Computed values

According to r²SCAN, Cd$_{3}$Zn$_{3}$S$_{2}$Se$_{4}$ (No. 156) has a heat of formation of -0.79 eV atom⁻¹. According to MACE-MPA-0+D3(BJ) (machine-learned potential), MgSnSb2O8 (C2/m) has a bulk modulus B$_{0}$ of 72 GPa. According to HSE, AgAlSe$_{2}$ (silver aluminium selenide) (No. 72) (remark: doubtful: it relaxed to a cell whose proportions differ from the given one's by over 8%) has a calculated energy band gap of 2.75 eV. In the lab, AgAlSe2 (chalcopyrite, I-42d) shows a band gap of 2.55 eV. At the SevenNet-l3i5 (machine-learned potential) level, potassium hexafluorobismuthate (R-3) shows a heat of formation of -2.24 eV atom⁻¹. According to HSE, SrMgZn$_{2}$Ga$_{2}$ (No. 164) (on the lattice of SrMgAg2Ga2) has an electronic density of states near the Fermi level (within about 0.2 eV) of 0.310 states/eV per atom. According to HSE, LaY$_{3}$Ag$_{2}$ (No. 123) (+1.2% uniaxial strain along [110]) has an electronic density of states near the Fermi level (within about 0.2 eV) of 0.926 states/eV per atom, an elastic strain energy of 0.639 meV/atom and a σ$_{uniaxial}$ (tensile > 0) of 0.736 GPa. At the HSE level, Cu2HgSiTe3S (Pc) shows a calculated energy band gap of 1.12 eV. At the GGA-PBEsol level, Pd$_{5}$Ag$_{2}$As (No. 139) (-0.75% biaxial strain in the (110) plane) shows an electronic density of states near the Fermi level (within about 0.2 eV) of 0.489 states/eV per atom, an elastic strain energy of 0.703 meV/atom and a half-trace of the in-plane stress tensor (compression negative) of -0.919 GPa. At the SevenNet-0 (machine-learned potential) level, Sr$_{3}$Ta$_{2}$O$_{8}$ (No. 166) shows a second-order elastic constant C$_{11}$ of 102.7 GPa, a second-order elastic constant C$_{12}$ of 48.10 GPa, a second-order elastic constant C$_{13}$ of 70.50 GPa, a second-order elastic constant C$_{33}$ of 195.8 GPa and a second-order elastic constant C$_{44}$ of -5.66 GPa. According to r2SCAN+D3(BJ), NbPt$_{4}$Se$_{8}$Te$_{2}$ (No. 156) (+1.6% biaxial strain in the (0001) plane) has an electronic density of states near the Fermi level (within about 0.4 eV) of 0.335 states/eV per atom, an elastic strain energy of 5.224 meV/atom and a half-trace of the in-plane stress tensor (compression negative) of 2.296 GPa. At the GGA-PBEsol level, PbB$_{2}$O$_{4}$ (lead metaborate) (No. 66) shows a lowest zone-center optical phonon frequency (negative if imaginary) of -33.86 cm-1, a strong-absorption edge at α = 10 × 10⁴ cm⁻¹ of 3.289 eV, a spectral reflectance at 589 nm of 13.44 %, a refractive index at a wavelength of 589 nm of 2.158, an imaginary refractive index (589 nm) of 0.000 and a refractive index at a wavelength of 193 nm of 2.146. At the BEEF-vdW level, HfNiSi$_{3}$ (No. 65) shows a heat of formation of -0.48 eV atom⁻¹.